Computed values

Formula  Symmetry  System  Method  Remark  Result
delta-titanium hydride  -  -3% biaxial strain in the (001) plane  r²SCAN  -  DOS within ~0.2 eV of E_F 0.314 states/eV per atom; avg. Fermi velocity v_F 2.843 10⁵ m/s; direction-averaged Drude plasma frequency 3.141 eV; ħω_p,ab 3.246 eV; Drude plasma energy ħω_p along the c axis 2.920 eV; direction-averaged ρλ 17.11 10⁻¹⁶ Ω m²
intermetallic TiFe  Pm-3m  -  WC  -  DOS within ~0.2 eV of E_F 0.289 states/eV per atom; avg. Fermi velocity v_F 4.774 10⁵ m/s
intermetallic Zr2Ga  I4/mcm  -  PBEsol  -  DOS within ~0.2 eV of E_F 0.924 states/eV per atom; direction-averaged Drude plasma frequency 4.005 eV; ħω_p,ab 3.548 eV; Drude plasma energy ħω_p along the c axis 4.790 eV; direction-averaged ρλ 12.02 10⁻¹⁶ Ω m²; basal-plane ρλ 14.55 10⁻¹⁶ Ω m²
L12 trinickel silicide  -  -1.6% uniaxial strain along [110]  LDA  doubtful  DOS within ~0.2 eV of E_F 0.435 states/eV per atom